Calculated properties

Al substituting for Si at the coincidence interface of tetragonal WSi2(110) with Ta-terminated WC-type TaN(0001), Γ = 1/0.71 atoms/nm², 4:9 interface supercell, twisted by 0.2°, TaN lattice strained 3.1% and 2.3% by PBEsol (remark: not checked against measurements; an idealized interface, with no sites tried inside the TaN) => E_seg,min (from a substitutional site in bulk WSi2, negative if bound) -0.17 eV